Computed values

With HISS, we obtain for α-SnS ((001) biaxial strain, ε = -1.5%) a min. optical phonon freq. at Γ (imag. as negative) of 43.80 cm-1.
With HSE12s, we obtain for PdNiP [#189] an electronic density of states near the Fermi level (within about 0.2 eV) of 0.333 states/eV per atom.
Calculations on TiRhAs [#216] (+1% strain applied along the [111] axis) with SCAN+rVV10 yield a calculated band gap of 1.1 eV.
Calculations on Ti4MoWAl6 [#12] (uniaxially strained by +1.6% along [010], zero transverse strain) with SCAN+rVV10 yield a calculated band gap of 0.0 eV.
Calculations on BaMg2Au [#63] with r²SCAN+SOC (remark: doubtful) yield an electronic density of states near the Fermi level (within about 0.2 eV) of 0.485 states/eV per atom.
With PET-OMat-S (machine-learned potential), we obtain for ZrPdCu4 [#216] an E_form of -0.3 eV atom⁻¹.
With DFT (PBEsol), we obtain for TiRu6Rh [#225] a Poisson's ratio νH in the Hill approximation of 0.278, a longitudinal wave speed cL in a polycrystal of 6.672 km s⁻¹, a polycrystalline shear wave velocity of 3.698 km s⁻¹ and an elastic-constant Debye temperature TD of 514.4 K.
Calculations on ScTiS [P4/nmm] with SOGGA11 yield a magnetization M of 0.0 μ_B/atom.
Calculations on Sc3Pt2Al [#71] with DFT (PBEsol) yield an electronic density of states near the Fermi level (within about 0.4 eV) of 0.622 states/eV per atom.
With PET-MAD-S 1.6 (machine-learned potential), we obtain for ordered LaZn0.5Cd0.5 [#25] (remark: without LO-TO splitting) a highest Γ-point phonon frequency of 126 cm-1.
With SevenNet-0 (machine-learned potential), we obtain for Cd4HgSSeTe3 [#8] a bulk elastic modulus of 35 GPa.
Calculations on CaAg3Ga2 [#65] ((001) biaxial strain, ε = +1%) with hybrid DFT (HSE06) (remark: without LO-TO splitting) yield a highest Γ-point phonon frequency of 205 cm-1.